Computed values

Crystal & Space group & Case & Theory & Remark & Result \\
\hline
ordered Hf0.5Zr0.5O2 & Pc & tungsten-silicon pair (WHf–SiHf), an ordered alloy, in its lowest form at each charge & HSE06 & the supercell may bias an open shell's anisotropy; not checked against measurements & sensitivity of the defect formation energy to biaxial tensile strain in the (001) plane, charge state +1, electron chemical potential at the VBM -53 meV/%; formation energy strain slope, uniaxial tension ∥ [100], q = +1, EF − E_VBM = 0 -91 meV/% \\
α-aluminum oxide & R-3c & vacancy-hafnium pair (VAl–HfAl), in its lowest form at each charge & HSE06 & the supercell may bias an open shell's anisotropy; not checked against measurements & formation energy sensitivity to equibiaxial tensile strain in the (001) plane for the defect with charge 0, ∂E_form/∂ε -223 meV/%; strain derivative of the defect formation energy for uniaxial stress along [100] (tensile strain positive), charge state 0, minimum over defect orientations -113 meV/%; maximum ∂E_form/∂ε over orientations, uniaxial tension along [100] with lateral relaxation, charge state 0 -30 meV/% \\
β-Si3N4 & P63/m & Al on Si's site next to Al on Si's site, in its lowest form at each charge & HSE06 & the supercell may bias an open shell's anisotropy; not checked against measurements & sensitivity of the defect formation energy to biaxial tensile strain in the (001) plane, charge state -1, electron chemical potential at the VBM -251 meV/%; rate of change of the formation energy with uniaxial-stress tensile strain along [100], q = -1, Fermi energy at the valence band edge, lowest value over orientations -99 meV/%; maximum strain derivative of the defect formation energy over orientations, uniaxial tension along [100], charge state -1, Fermi level at the VBM -59 meV/% \\
low quartz (silicon dioxide) & - & copper-germanium pair (Cu_{i}–Ge_{Si}), in its lowest form at each charge & r2SCAN & the supercell may bias an open shell's anisotropy; not checked against measurements & sensitivity of the defect formation energy to biaxial tensile strain in the (001) plane, charge state +2, electron chemical potential at the VBM -36 meV/%; rate of change of the formation energy with uniaxial-stress tensile strain along [100], q = +2, Fermi energy at the valence band edge, lowest value over orientations -47 meV/%; maximum strain derivative of the defect formation energy over orientations, uniaxial tension along [100], charge state +2, Fermi level at the VBM 15 meV/% \\
monoclinic HfO2 & P21/c & Al on Hf's site next to W on Hf's site, in its lowest form at each charge & HSE06 & the supercell may bias an open shell's anisotropy; not checked against measurements & sensitivity of the defect formation energy to biaxial tensile strain in the (001) plane, charge state -1, electron chemical potential at the VBM 186 meV/%; formation energy strain slope, uniaxial tension ∥ [100], q = -1, EF − E_VBM = 0 2 meV/% \\